DFT results

* W(110) with adsorbed WOI: optB88-vdW//rev-vdW-DF2 (remark: the same calculation in rev-vdW-DF2 missed its lab check on binding energies) harmonic Gibbs free energy of adsorption at 10 Pa and 200 °C -5.30 eV, harmonic Gibbs free energy of adsorption at 10 Pa and 300 °C -4.99 eV, harmonic Gibbs free energy of adsorption at 10 Pa and 400 °C -4.69 eV
* CO₂* on Al/Sc-terminated Al₃Sc(111): r2SCAN+rVV10//rev-vdW-DF2 (remark: the same calculation in rev-vdW-DF2 missed its lab check on binding energies) harmonic Gibbs free energy of adsorption at 10 Pa and 200 °C -0.11 eV, harmonic Gibbs free energy of adsorption at 10 Pa and 300 °C 0.15 eV, harmonic Gibbs free energy of adsorption at 10 Pa and 400 °C 0.40 eV
* atomic Cl adsorbed on Si-terminated C49-TiSi2(021) (axes a < c < b): optB88-vdW//rev-vdW-DF2 (remark: the same calculation in rev-vdW-DF2 missed its lab check on binding energies) harmonic Gibbs free energy of adsorption at 10 Pa and 200 °C -2.70 eV, harmonic Gibbs free energy of adsorption at 10 Pa and 300 °C -2.49 eV, harmonic Gibbs free energy of adsorption at 10 Pa and 400 °C -2.29 eV
* Mo(110) with adsorbed (CH₃)₂NNH₂: rev-vdW-DF2 (remark: this method missed its lab check on binding energies) harmonic Gibbs free energy of adsorption at 10 Pa and 200 °C -0.39 eV, harmonic Gibbs free energy of adsorption at 10 Pa and 300 °C -0.12 eV, harmonic Gibbs free energy of adsorption at 10 Pa and 400 °C 0.16 eV
* BH₂OC(CF₃)(CHC(CF₃)(O))(ads) on Rh(211): r2SCAN+rVV10//rev-vdW-DF2 (remark: the same calculation in rev-vdW-DF2 missed its lab check on binding energies; the slab's lower magnetic state isn't used) harmonic Gibbs free energy of adsorption at 10 Pa and 200 °C -2.41 eV, harmonic Gibbs free energy of adsorption at 10 Pa and 300 °C -2.11 eV, harmonic Gibbs free energy of adsorption at 10 Pa and 400 °C -1.82 eV
* cyclo-CH(CH₂CH₃)CH₂CH₂CH₂CH₂CH₂ adsorbed on Ru(0001): rev-vdW-DF2 (remark: this method missed its lab check on binding energies) harmonic Gibbs free energy of adsorption at 10 Pa and 200 °C 0.27 eV, harmonic Gibbs free energy of adsorption at 10 Pa and 300 °C 0.53 eV, harmonic Gibbs free energy of adsorption at 10 Pa and 400 °C 0.79 eV
* SiH₃OC(CH₃)(CHC(CH₃)(O)) adsorption on Co/Si-terminated CoSi(100): r2SCAN+rVV10//rev-vdW-DF2 (remark: the same calculation in rev-vdW-DF2 missed its lab check on binding energies; a lower, chelated state may have been missed; the slab's lower magnetic state isn't used) harmonic Gibbs free energy of adsorption at 10 Pa and 200 °C -1.77 eV, harmonic Gibbs free energy of adsorption at 10 Pa and 300 °C -1.45 eV, harmonic Gibbs free energy of adsorption at 10 Pa and 400 °C -1.13 eV
* SiCl₂ on the Ni/Si-terminated NiSi(010) surface (b < a < c setting): rev-vdW-DF2 (remark: this method missed its lab check on binding energies) harmonic Gibbs free energy of adsorption at 10 Pa and 200 °C -1.31 eV, harmonic Gibbs free energy of adsorption at 10 Pa and 300 °C -1.04 eV, harmonic Gibbs free energy of adsorption at 10 Pa and 400 °C -0.78 eV
* Al(acac)Cl₂ adsorbed on Al/Rh-terminated RhAl(110), acac: acetylacetonate: optB88-vdW//rev-vdW-DF2 (remark: the same calculation in rev-vdW-DF2 missed its lab check on binding energies) harmonic Gibbs free energy of adsorption at 10 Pa and 200 °C -0.06 eV, harmonic Gibbs free energy of adsorption at 10 Pa and 300 °C 0.27 eV, harmonic Gibbs free energy of adsorption at 10 Pa and 400 °C 0.60 eV
* NiCl₂* on Al/Ni-terminated NiAl(110): r2SCAN+rVV10//rev-vdW-DF2 (remark: the same calculation in rev-vdW-DF2 missed its lab check on binding energies) harmonic Gibbs free energy of adsorption at 10 Pa and 200 °C -1.50 eV, harmonic Gibbs free energy of adsorption at 10 Pa and 300 °C -1.24 eV, harmonic Gibbs free energy of adsorption at 10 Pa and 400 °C -0.99 eV
* surface-bound Cl atom on Al-terminated Al₃Ti(110): r2SCAN+rVV10//rev-vdW-DF2 (remark: the same calculation in rev-vdW-DF2 missed its lab check on binding energies) harmonic Gibbs free energy of adsorption at 10 Pa and 200 °C -2.77 eV, harmonic Gibbs free energy of adsorption at 10 Pa and 300 °C -2.57 eV, harmonic Gibbs free energy of adsorption at 10 Pa and 400 °C -2.37 eV
* TiCl₃ on Al-terminated γ-TiAl(110): RPBE//rev-vdW-DF2 (remark: the same calculation in rev-vdW-DF2 missed its lab check on binding energies; may include the slab's own magnetism) harmonic Gibbs free energy of adsorption at 10 Pa and 200 °C -0.38 eV, harmonic Gibbs free energy of adsorption at 10 Pa and 300 °C -0.11 eV, harmonic Gibbs free energy of adsorption at 10 Pa and 400 °C 0.16 eV